First-principles data

Formula  Space group  System  Theory  Remark  Result
half-cell reaction [GeCl3(OH)2]⁻ + 2 H⁺ + 2 e⁻ ⇌ [GeCl3]⁻ + 2 H2O (aqueous)  -  -  ωB97M-V/SMD//B3LYP-D4 with no outer waters  this method missed its lab check; the method's mean absolute error on like measurements is 0.49 V  standard reduction potential vs. SHE 0.13 V
α-quartz GeO2  -  Hf-H pair (Hf_Ge–H_i), charge 0, spin 1/2, about C1 symmetry, nucleus: O with 2 Ge at 1.73 to 1.76 Å, 1.76 Å from the atom with the most spin  r2SCAN on HSE06 geometries  this charge is never the stable one; in a test radical the isotropic part was over 25% off the all-electron value  isotropic ¹⁷O HFCC -34.5 MHz; anisotropic ¹⁷O hyperfine coupling constant b (A∥ = a + 2b) -9.34 MHz
ordered Hf0.5Zr0.5O2  Pc, no. 7  Ga-La pair (Ga_Hf–La_Zr), polar orthorhombic phase, Hf and Zr in alternate (001) planes, charge -1, spin 1/2, about C1 symmetry, nucleus: La with 8 O at 2.32 to 2.78 Å, part of the defect, 4.43 Å from the atom with the most spin  DD-PBE0 on HSE06 geometries  this charge is never the stable one  Voronoi atomic spin population ρ 0.016 electrons
aqueous reaction of the OH⁻ ion with SnF3–OSi(OH)3 (a molecular model of tin silicate) to cleave the Sn–O linkage  -  with 3 extra water molecules treated explicitly, 1 mol L⁻¹ etchant, via hydrolysis  ωB97M-V/SMD//B3LYP-D4  this method missed its lab check; the change with temperature is unreliable; the metal has fewer neighbors than in many solids, so may react far more easily than its film; the metal may hold too few waters; ωB97M-V's barriers on metals are below measured ones; forms with a further bridge, which can be much lower, were left out  Gibbs energy of activation at 80 °C taken as the largest increase from the reactants or any preceding minimum 53.4 kJ/mol; base-10 logarithm of the per-bond Eyring rate in s⁻¹ at 80 °C and an etchant concentration of 1 mol L⁻¹ 5.0
bixbyite In2O3  Ia-3, no. 206  C incorporated on the O sublattice, N↑ − N↓ equivalent to 1 μB at q = +5 and 0 μB at q = +4, higher-lying local minimum at q = +4  DFT-HSE06  it has rearranged away from the named sites; one charge is never the lowest (negative U); the same atoms are lower as another defect; an unsure charge correction; such energies were too low in their lab check  vertical defect-to-conduction-band transition energy, initial charge +4 1.94 eV
monoclinic ZrO2  P21/c  Al on Zr's site next to Cl on O's site, charge -1, spin 1/2, on the O site with 3 Zr at a mean 2.09 Å, about C1 symmetry, nucleus: Zr with 7 O at 2.05 to 2.31 Å, 5.65 Å from the atom with the most spin  DFT-HSE06  hardly checked against measurements for such a metal; much of the isotropic part may be the PAW potential's error; the isotropic part is numerically unsure by about 3 MHz; the orbital term is left out, and may be large; the isotropic part lacks core polarization  ⁹¹Zr hyperfine interaction tensor eigenvalue closest to zero -5.57 MHz; A(⁹¹Zr) principal value (middle in magnitude) -6.58 MHz; zirconium-91 principal hyperfine coupling (largest in magnitude) -7.00 MHz
single Hf adatom at an A step (with a square microfacet) of Rh(111)  -  -  transition-state theory on PBEsol  the same calculation in r2SCAN+rVV10 missed its lab check on barriers  single-path rate of terrace migration by hopping at 25 °C 7.4e+06 s⁻¹; single-path rate of terrace migration by hopping at 100 °C 9e+07 s⁻¹; single-path rate of terrace migration by hopping at 250 °C 1.5e+09 s⁻¹; single-path rate of terrace migration by hopping at 400 °C 7.5e+09 s⁻¹
gaseous Mg(OH)(OMe)  -  name: hydroxo(methoxo)magnesium  G0W0@ωB97X-D3(BJ)//ωB97X-D3(BJ)  not checked against measurements  binding energy of the occupied level numbered 2 from the HOMO, degenerate sets counted once 11.1 eV; binding energy of the occupied level numbered 3 from the HOMO, degenerate sets counted once 14.9 eV; binding energy of the occupied level numbered 4 from the HOMO, degenerate sets counted once 14.9 eV; binding energy of the occupied level numbered 5 from the HOMO, degenerate sets counted once 16.2 eV; binding energy of the occupied level numbered 6 from the HOMO, degenerate sets counted once 21.5 eV; binding energy of the occupied level numbered 7 from the HOMO, degenerate sets counted once 29.5 eV
wet-etch step in which aqueous OH⁻ breaks the Si-H bond of SiGe (modeled as the cluster SiH(GeH3)(OH)-H)  -  plus 3 explicit H2O, etchant conc. 1 M, proceeding associatively on a path other than the lowest found  ωB97M-V/C-PCM//B3LYP-D4  this method missed its lab check  Gibbs energy of activation at 25 °C taken as the largest increase from the reactants or any preceding minimum 54.0 kJ/mol
clean W(110) surface  -  surface W atom (bonded to H and 10 W; level with the adsorbate-free surface's top heavy atom; one of 7 alike) beside the adsorbed product of the step SiH2* → SiH* + H* (earlier: SiH4 dissociates at its bond to H, then the fragment gives H to the face), surface coverage 0.88 nm⁻²  RPBE ΔSCF on r2SCAN+rVV10 geometries  its lab check passed, but had no case like this; the product may have lower forms  W 4f7/2 core-level binding energy relative to E_F (calibrated against one experimental peak) 31.21 eV; W 4f7/2 core-level shift with respect to the substrate line -0.18 eV
amorphous Ga-Zn oxide (Ga:Zn = 1:2)  -  O atom (bonded to 4 Zn; 2.98 Å from the defect) at an O vacancy holding one H (charge -1; as H on metal; the missing O was bonded to 1 Ga and 3 Zn; nearest metals Zn at 1.3 Å, Ga at 1.7 Å, Zn at 2.0 Å, Zn at 2.1 Å and Zn at 3.2 Å)  DFT-r2SCAN  not checked against measurements; a learned potential made the glass; it may ionize in a larger cell; metals trap two of the electrons, and in HSE06 such forms are almost never as stable as charge +1; without the cell's charged background, about 0.2 eV higher per unit of positive charge; with the core hole its sign may differ  O 1s binding energy shift in the initial-state approximation, relative to the O mean in the pristine film -0.10 eV; initial-state ΔBE(O 1s) vs. the same atom without the defect 0.07 eV
bond scission in Al(C2H5)3* to give Al(C2H5)2* and C2H5* on Al-terminated Al3Ta(110) with a pre-existing Cl adlayer of 7.2 atoms per nm²  -  slab cell with a surface area of 1.4 nm²  rev-vdW-DF2  the barrier may be far too high, as the path may not begin at the reactant's lowest pose; the surface itself rearranges; counts from the reactant's rearranged layer; the top may be too high, as its layer is in a higher form than the reactant's; may include a further rebuilding of the surface  aluminum-carbon distance in the activated complex (bond being broken) 3.10 Å; modulus of the imaginary harmonic frequency of the transition structure on a rigid slab 56 cm⁻¹; net QTAIM charge on the adsorbate in the transition state 0.15 e; ZPE correction to E_a,fwd 0.06 eV
a 5-atom Sb cluster on monolayer 1T-SnS2  -  unreacted with the surface  rev-vdW-DF2  the same calculation in r2SCAN+rVV10 missed its lab check  energy difference between heaped or upright and flat-lying structures (former minus latter) -1.39 eV
R3m InGaZnO4 with Ti substituted for 4% of the Zn atoms (4.9×10²⁰ cm⁻³)  -  periodically doped crystal, Ga and Zn segregated by layer, neutral dopants, cell held at the pristine r2SCAN size and shape, no spin-orbit interaction  TASK on r2SCAN geometries  not checked against measurements  Fermi velocity relative to that of the undoped band, corrected for supercell zone folding 0.98; spectral weight of the band crossing E_F after unfolding 95 %; Ti character of the band at the Fermi surface 1.0 %; wavefunction weight of the undoped band on the replaced atom at k_F 0.3 %
an O vacancy with added NH near the interface of amorphous SiO2 on amorphous InGaZnO4 (model 2)  -  1.3 Å into the amorphous InGaZnO4 from interface 2  DFT-HSE06  one site in one model; a lower structure may be missing; the passivant doesn't stay bonded at the defect; includes a wider rearrangement of the stack; an unsure charge correction; not checked against measurements  NH binding energy E_b (free-radical reference, E_F at the a-InGaZnO4 VBM, positive = bound) 10.88 eV; NH binding energy E_b (vs. free radical, positive = bound, E_F at a-InGaZnO4 midgap) 5.63 eV
sublimation 1/2 Zn2(C7H14NS2)4(s) → ZnC14H28N2S4(g) (C7H14NS2 has SMILES CCCCN(CC)C(=S)[S-])  -  molecular crystal, space group Pbca, 4 formula units per primitive cell, an ordered model of a disordered crystal  r2SCAN-D4//rev-vdW-DF2  the same calculation in rev-vdW-DF2 missed its lab check on differences between like compounds  electronic energy change on sublimation (no vibrational terms) 158.0 kJ/mol; enthalpy of sublimation at 298 K, estimated as the static sublimation energy minus 2RT 153.0 kJ/mol